DFT results

Crystal	Symmetry	Case	Method	Result
monoclinic Sc3NbFe4Co2Be2	Cm	double counting: fixed, bands: pbesol, kelvin: 600	PBEsol+DMFT at 600 K with a fixed double counting	DMFT magnetic-ion character of the band-edge states (lesser of the two edge values, 0 if there is no gap or a broad band defines it) 0.00 %
CuTiS2	C2/m	-	r2SCAN+rVV10	enthalpy of formation -1.13 eV/atom
monoclinic BiSbSe4	Cm	-	r2SCAN+rVV10	calculated energy band gap 0.90 eV
rhombohedral Mn3Ni24Ge5	R-3m	-	DFT-r2SCAN	enthalpy of formation -0.22 eV/atom